When TaMnIr2 [P4/mmm, #123] is calculated with DFT-r2SCAN, the bulk modulus is 248 GPa. We ran DFT-r2SCAN on MnNi5 [Cmmm, #65] and found that its bulk modulus is 197 GPa. When ZrTi2 [P6/mmm] is calculated with DFT-r2SCAN, the bulk modulus is 96 GPa. We ran DFT-r2SCAN on Lu2RhAl4Si2 [I4/mmm] and found that its bulk modulus is 105 GPa.